| Crystal | System | Method | Remark | Result |
|---|---|---|---|---|
| clean TiN(100) surface | W(CO)6 adsorbed on a full inhibitor layer of butanethiol (bound by BuSH → C4H9S* + ½ H2; 5.6 per nm²), less one molecule per cell,, 1.78 nm² cell | r2SCAN+rVV10 | a structure isn't fully relaxed; the reference layer relaxed to a lower form | shortest distance from the molecule's O to an inhibitor's H 2.45 Å; height of the precursor's W above the undisturbed layer's top heavy atom 2.4 Å; net Bader charge of the adsorbed molecule -0.03 e |
| hydroxylated m-ZrO₂(1̄11) surface (4.5 bridging OH/nm²) | tricarbonyl(trimethylenemethane)ruthenium adsorbed on a full inhibitor layer of bis(dimethylamino)dimethylsilane (bound by SiMe2(NMe2)2 + H* → SiC4H12N* + C2H7N; 2.3 per nm²), 1.33 nm² cell | r2SCAN+rVV10 | the reference layer relaxed to a lower form | shortest distance from the molecule's O to an inhibitor's H 2.50 Å; height of the precursor's Ru above the undisturbed layer's top heavy atom 3.1 Å; net Bader charge of the adsorbed molecule -0.02 e |
| clean Ru(0001) surface | tricarbonyl(trimethylenemethane)ruthenium adsorbed on a full inhibitor layer of butylphosphonic acid (bound by BuPO3H2 → PC4H10O3* + ½ H2; 5.7 per nm²), 1.57 nm² cell | r2SCAN+rVV10 | the reference layer relaxed to a lower form | shortest distance from the molecule's O to an inhibitor's H 2.52 Å; height of the precursor's Ru above the undisturbed layer's top heavy atom 2.5 Å; net Bader charge of the adsorbed molecule -0.01 e |
| bare W(110) | Mo(CO)6 adsorbed on a full inhibitor layer of ethanol (bound by EtOH → C2H5O* + ½ H2; 6.7 per nm²), less one molecule per cell,, 1.48 nm² cell | r2SCAN+rVV10 | the reference layer relaxed to a lower form | shortest distance from the molecule's O to an inhibitor's H 2.52 Å; height of the precursor's Mo above the undisturbed layer's top heavy atom 3.3 Å; net Bader charge of the adsorbed molecule -0.11 e |
| amorphous SiO₂ surface bearing 4.1 OH groups per nm² | bis(acetylacetonato)dicarbonylruthenium adsorbed on a full inhibitor layer of (dimethylamino)trimethylsilane (bound by SiMe3(NMe2) + H* → SiC3H9* + C2H7N; 2.8 per nm²), 1.45 nm² cell | r2SCAN+rVV10 | one patch of a glass that a learned potential made; the slab has a lower form | shortest distance from the molecule's O to an inhibitor's H 2.37 Å; height of the precursor's Ru above the undisturbed layer's top heavy atom 2.7 Å; net Bader charge of the adsorbed molecule 0.01 e |
| clean Mo(110) surface | Mo(CO)6 adsorbed on a full inhibitor layer of butylamine (bound by BuNH2 → C4H10N* + ½ H2; 5.9 per nm²), less one molecule per cell,, 1.54 nm² cell | r2SCAN+rVV10 | it binds more strongly between the inhibitors; its electronic state is in doubt | shortest distance from the molecule's O to an inhibitor's H 2.58 Å; height of the precursor's Mo above the undisturbed layer's top heavy atom 2.1 Å; net Bader charge of the adsorbed molecule -0.07 e |
| a-Si₃N₄ with 4.3 NH₂/nm² and 4.3 NH/nm² | tricarbonyl(trimethylenemethane)ruthenium adsorbed on a full inhibitor layer of butyltrihydroxysilane (bound by Si(nBu)(OH)3 + NH2* → SiC4H11O3* + NH3; 3.4 per nm²), 1.16 nm² cell | r2SCAN+rVV10 | one patch of a glass that a learned potential made; the slab has a lower form | shortest distance from the molecule's O to an inhibitor's H 2.48 Å; height of the precursor's Ru above the undisturbed layer's top heavy atom 1.6 Å; net Bader charge of the adsorbed molecule 0.00 e |
| clean Cu(111) surface | tricarbonyl(trimethylenemethane)ruthenium adsorbed on a full inhibitor layer of ethanethiol (bound by EtSH → C2H5S* + ½ H2; 6.1 per nm²), 1.48 nm² cell | r2SCAN+rVV10 | - | shortest distance from the molecule's O to an inhibitor's H 2.80 Å; height of the precursor's Ru above the undisturbed layer's top heavy atom 4.0 Å; net Bader charge of the adsorbed molecule -0.01 e |
| clean Co(0001) surface | tricarbonyl(trimethylenemethane)ruthenium adsorbed on a full inhibitor layer of acetic acid (bound by AcOH → C2H3O2* + ½ H2; 6.8 per nm²), 1.47 nm² cell | r2SCAN+rVV10 | - | shortest distance from the molecule's O to an inhibitor's H 2.67 Å; height of the precursor's Ru above the undisturbed layer's top heavy atom 3.9 Å; net Bader charge of the adsorbed molecule -0.01 e |
| amorphous Al2O3 with 7.2 OH per nm² | Mo(CO)6 adsorbed on a full inhibitor layer of hexanethiol (bound by HexSH + OH* → C6H13S* + H2O; 4.5 per nm²), 1.11 nm² cell | r2SCAN+rVV10 | one patch of a glass that a learned potential made; the slab has a lower form | shortest distance from the molecule's O to an inhibitor's H 2.41 Å; height of the precursor's Mo above the undisturbed layer's top heavy atom 0.8 Å; net Bader charge of the adsorbed molecule -0.03 e |